TaSiC2 (space group P3m1), (11-20) surface, 9.7 Å film | PBE | theoretical energy gap: 0.00 eV
Al4CuRu (space group I422) | optB88-vdW | theoretical energy gap: 0.00 eV